GaAmO3 (space group P63/mmc) by r2SCAN shifted to the HSE06 gap → refractive index in the long-wavelength limit 2.10, ε$_{∞}$ 4.41, n at 589 nm 2.27, Δn(λ → ∞) 0.114, birefringence Δn at 589 nm 0.332, threshold energy for direct absorption of 1 per micrometer 2.11 eV
CsI$_{8}$NpTl$_{2}$ (space group P$\bar{1}$) by r2SCAN+U → density of states at the Fermi energy 0.051 per eV per atom
MgO$_{6}$PtSr$_{2}$ (space group R$\bar{3}$) by r²SCAN → reflectance (λ = 450 nm) 7 %, reflectance (λ = 550 nm) 6 %, reflectance (λ = 633 nm) 9 %, reflectance (λ = 650 nm) 11 %
Ag$_{3}$Au$_{2}$Pd$_{3}$ (space group Immm) by r²SCAN → 400–700 nm absorption cross section per volume of a sphere in water in the small-particle limit 22 μm²/μm³, 700–1350 nm absorption cross section per volume of a sphere in water in the small-particle limit 5.0 μm²/μm³
C$_{3}$H$_{6}$LiO$_{7}$P (space group P$\bar{1}$) by r2SCAN+rVV10 → hole mass 16° off [1$\bar{1}$0] 12 mₑ, hole mass 20° off [110] 27 mₑ
Br$_{6}$IrMn (space group P$\bar{3}$1m) by r2SCAN+U+rVV10 → bulk resistivity times mean free path along the axis where the product is largest 90.6 ×10⁻¹⁶ Ω m², degree of spin polarization of the current 100 %
BaCr(BO3)2 (space group P-1) by r2SCAN+U → band-gap shift per unit pressure -13.5 meV/GPa, calculated band-gap deformation potential dE_g/d ln V 1.16 eV, calculated dE_g^dir/d ln V 0.27 eV, logarithmic derivative of the magnetic moment with respect to volume 0.58, bulk modulus B 85.6 GPa
CaCuF$_{5}$ (space group P2$_{1}$/c) by r²SCAN → highest spin moment in any atom-centred sphere 1.19 Bohr magnetons, energy difference E$_{non}$-AM − E$_{AM}$ between the most stable non-altermagnetic and altermagnetic orders -0.5 meV per magnetic atom